First-principles data

PBEsol on HSE06 geometries predicts that interstitial C (charge -1; spin moment 1 μB; 1.2 Å into the amorphous SiO2 from the interface; nearest its centre are C at 0.0 Å, O at 1.3 Å and O at 1.3 Å) in a stack of SiO2/4H-SiC(1-100) interface (remark: atoms' shifts narrowly missed their lab check; one small model of the interface) has an initial-state Si 2p binding energy shift due to the defect, for a single atom 2.8 Å from the defect centre of -0.25 eV, an initial-state O 1s binding energy shift due to the defect, for a single atom 2.9 Å from the defect centre of -0.15 eV, an initial-state O 1s binding energy shift due to the defect, for a single atom 3.2 Å from the defect centre of -0.14 eV, an initial-state C 1s binding energy shift due to the defect, for a single atom 3.3 Å from the defect centre of -0.28 eV, an initial-state O 1s binding energy shift due to the defect, for a single atom 3.3 Å from the defect centre of -0.32 eV and an initial-state O 1s binding energy shift due to the defect, for a single atom 3.4 Å from the defect centre of -0.87 eV.